Simulation summary

4H-SiC in P63mc, Ta on C's site, 4H polytype, quasi-cubic (k) C site, charge +2, 1 unpaired electron, Ta relaxed off the site by DFT (PBEsol) (remark: from a small supercell, whose images affect the defect strongly) → distance r(Ta–Si) to the 4th nearest Si (counting atoms neighbouring Ta or its site before relaxation) 2.66 Å, longitudinal spring constant between tantalum and its 4th nearest silicon atom among the neighbors of its relaxed and initial positions 5.2 eV/Å²